DFT results

## Bi2 O8 Ta1 Y1 (space group Imm2, orthorhombic)
DFT-HSE06 results
remark: doubtful
harmonic mean of the directional hole effective masses: 1.420 m_0

## C1 Cs1 F1 O3 Sr1 (space group P6̄m2, hexagonal), biaxially strained by -3% in the (112̄0) plane
TASK results
remark: doubtful
harmonic mean of the directional hole effective masses: 2.445 m_0

## ordered In₀.₈₇₅Ga₀.₁₂₅P₀.₂₅As₀.₇₅ (space group Pmm2, orthorhombic)
DFT-r2SCAN results
harmonic mean of the directional hole effective masses: 0.066 m_0

## Al1 B1 Ba1 F2 O3 (space group P6₃/m, hexagonal), under 4 GPa
DFT-HSE06 results
remark: doubtful
harmonic mean of the directional hole effective masses: 4.560 m_0

## As4 Be1 Cd1 Si2 (space group I4̄, tetragonal)
DFT-r2SCAN results
harmonic mean of the directional hole effective masses: 0.224 m_0

## Ga1 N3 Sc1 Y1 (space group Imm2, orthorhombic)
DFT (LDA) results
harmonic mean of the directional hole effective masses: 0.456 m_0

## H1 La1 S1 (space group P6̄m2, hexagonal), under 9 GPa
DFT-r2SCAN results
harmonic mean of the directional hole effective masses: 0.431 m_0

## Al1 Ge1 H1 Sr1 (space group P3m1, trigonal), biaxially strained by +2% in the (101̄0) plane
DFT (LDA) results
harmonic mean of the directional hole effective masses: 0.758 m_0
E_strained − E_unstrained: 4.611 meV atom⁻¹
direction-averaged in-plane stress σ_ip (positive for tension): 2.078 GPa

## neon (Ne) (space group Im3̄m, cubic)
WC results
remark: doubtful
harmonic mean of the directional hole effective masses: 5.728 m_0

## Ba2 La2 O5 (space group P4/mmm, tetragonal)
DFT-PBEsol results
remark: doubtful
harmonic mean of the directional hole effective masses: 1.040 m_0

## carbon dioxide (CO₂) (space group Cmce, orthorhombic), under 2 GPa
DFT (LDA) results
harmonic mean of the directional hole effective masses: 1.984 m_0

## ordered BeS₀.₅Se₀.₅ (space group I4̄2d, tetragonal), (100) biaxial strain, ε_∥ = -3%, ε_⊥ = 0
DFT-PBEsol results
harmonic mean of the directional hole effective masses: 0.406 m_0
E_strained − E_unstrained: 20.07 meV atom⁻¹
direction-averaged in-plane stress σ_ip (positive for tension): -6.995 GPa

## Hf1 Pb1 S3 (space group R3c, rhombohedral), biaxially strained by -0.8% in the (0001) plane
GLLB-SC results
harmonic mean of the directional hole effective masses: 0.743 m_0

## Cd2 O8 Si1 Sn2 (space group C2/m, monoclinic), under 2.5 GPa
DFT-r2SCAN results
remark: doubtful
harmonic mean of the directional hole effective masses: 1.784 m_0

## BaMgF4 (space group Cmcm), +3% uniaxial strain along [010], other dimensions held
DFT-PBEsol results
remark: doubtful: two programs disagree under PBEsol
harmonic mean of the directional hole effective masses: 7.606 m_0

## C₃₆H₃₀Te₆ (space group P1̄, triclinic)
r²SCAN+D3(BJ) results
remark: doubtful
harmonic mean of the directional hole effective masses: 1.925 m_0